According to r2SCAN on PBEsol geometries, randomly distributed substitutional O on N sites in TiN (Fm-3m, cubic) (2.9 defects per 100 lattice sites, i.e. 6% of the N sublattice) has a g(EF), electronic density of states per atom at the Fermi level of 0.38 states/(eV atom).
At the RPBE on rescaled r2SCAN geometries level, a free-standing 0.63 nm thick (110) film of RuAl (Pm-3m) (3 atomic layers, with 7.9 O atoms/nm² adsorbed in an ordered layer on the top face) (remark: functionals differ widely on its moments) shows a density of states at the Fermi energy per conductor atom of 1.10 states/(eV atom).
According to PBEsol, disorder due to antisite defects in IrSi (Pnma, orthorhombic) (degree of long-range order η = 0.76, 1 for perfect order, 0 for a random alloy) (remark: the lattice partly rebuilt itself on relaxing; a cell changed shape, which a film might not allow) has a g(EF), electronic density of states per atom at the Fermi level of 0.33 states/(eV atom) and an E − E_perfect per atom of 0.229 eV per atom.
According to r2SCAN on PBEsol geometries, randomly distributed substitutional Ti on Hf sites in HfN (Fm-3m, cubic) (2.9 defects per 100 lattice sites, i.e. 6% of the Hf sublattice) has a g(EF), electronic density of states per atom at the Fermi level of 0.29 states/(eV atom).
At the LDA on PBEsol geometries level, randomly distributed substitutional Si on W sites in WSi2 (I4/mmm, tetragonal) (3.2 defects per 100 lattice sites, i.e. 10% of the W sublattice) shows a g(EF), electronic density of states per atom at the Fermi level of 0.22 states/(eV atom).
According to PBEsol, randomly placed Ti atoms on Al sites in Al3Ti (I4/mmm) (D022 structure, 6.2 per 100 lattice sites, or 8% of the Al sites) has a g(EF), electronic density of states per atom at the Fermi level of 0.58 states/(eV atom).
At the PBEsol on rescaled r2SCAN geometries level, a freestanding [111]-oriented nanowire, 0.99 nm in diameter, of Au (Fm-3m, cubic) (31 atoms per unit cell) shows a g(EF), electronic density of states per atom at the Fermi level of 0.415 states/(eV atom).
At the PBEsol on rescaled r2SCAN geometries level, a freestanding [111]-oriented nanowire, 0.49 nm in diameter, of Nb (Im-3m, cubic) (3 atoms per unit cell) (remark: functionals differ widely on its moments) shows a g(EF), electronic density of states per atom at the Fermi level of 2.00 states/(eV atom).